{"formula": "Hf3Nb2In3", "sg": "Immm, no. 71", "xc": "r²SCAN", "σ_abs/V for a small spherical nanoparticle in water at λ = 400–700 nm [μm²/μm³]": 13, "σ_abs/V for a small spherical nanoparticle in water at λ = 700–1350 nm [μm²/μm³]": 4.4}
{"formula": "AgMgF3", "sg": "R-3c, no. 167", "xc": "r²SCAN", "number of electrons in occupied 4d states per Ag atom": 10, "mean energy of the filled silver 4d states measured from the valence band edge [eV]": -0.42, "number of electrons in occupied 2p states per F atom": 5.8, "mean energy of the filled fluorine 2p states measured from the valence band edge [eV]": -3.51}
{"formula": "Sc4Rh2PdAg", "sg": "R-3m, no. 166", "xc": "r²SCAN", "real permittivity ε′ at 633 nm": -4.5, "dielectric loss factor ε″ at 633 nm wavelength": 9.6}
{"formula": "Ag2Au5Zn4", "sg": "P-1, no. 2", "xc": "r²SCAN", "N(EF) with SOC [per eV per atom]": 0.26}
{"formula": "LaIrSn", "sg": "P-62m, no. 189", "xc": "r²SCAN", "electronic DOS at the Fermi energy [per eV per atom]": 0.70}
{"formula": "Cr2Te2Se", "sg": "R-3m, no. 166", "xc": "HSE", "theoretical bandgap [eV]": 0.73}
{"formula": "La3RuTe", "sg": "Pnma", "xc": "r2SCAN+rVV10", "number of electrons in occupied 5d states per La atom": 2.2, "centroid of the occupied La 5d PDOS (EF = 0) [eV]": -2.08, "number of electrons in occupied 4f states per La atom": 0.2, "centroid of the occupied La 4f PDOS (EF = 0) [eV]": -1.93, "number of electrons in occupied 4d states per Ru atom": 7.3, "centroid of the occupied Ru 4d PDOS (EF = 0) [eV]": -2.29}
{"formula": "Sr3La2UAs6", "sg": "C2/m, no. 12", "xc": "r2SCAN+rVV10", "Vzz at the La nucleus [×10²¹ V/m²]": 3.66, "quadrupole asymmetry parameter for lanthanum": 0.02, "magnitude of the La quadrupole coupling constant [MHz]": 18.2, "maximum lanthanum nuclear quadrupole resonance (NQR) frequency [MHz]": 3.90}
{"formula": "V6WFe5", "sg": "Immm, no. 71", "xc": "r²SCAN", "resistivity–mean free path product along the worst axis [×10⁻¹⁶ Ω m²]": 12.1, "spin polarization of the current [%]": 9}
{"formula": "Gd2MgRhO6", "sg": "P21/c", "case": "155Gd Mössbauer spectrum", "xc": "r²SCAN", "Gd IS (vs. SmPd3 source) [mm/s]": 0.53, "electric quadrupole interaction parameter eQV_zz for gadolinium [mm/s]": -5.74, "Vzz at the Gd nucleus [×10²¹ V/m²]": -13.0, "quadrupole asymmetry parameter for gadolinium": 0.24}
{"formula": "AgRhAsO6", "sg": "P-31c, no. 163", "xc": "r²SCAN", "magnitude of the As quadrupole coupling constant [MHz]": 19.7, "maximum arsenic nuclear quadrupole resonance (NQR) frequency [MHz]": 9.83, "Vzz at the O nucleus [×10²¹ V/m²]": -10.4, "quadrupole asymmetry parameter for oxygen": 0.23, "magnitude of the O quadrupole coupling constant [MHz]": 6.41, "maximum oxygen nuclear quadrupole resonance (NQR) frequency [MHz]": 1.90}
{"formula": "Na3Ca2NpSe6", "sg": "C2/m, no. 12", "xc": "r2SCAN+rVV10", "hole mass 2° off the a-axis [m0]": 2.2, "hole mass 2° off the ab-plane normal [m0]": 11, "b-axis hole effective mass [m0]": 13}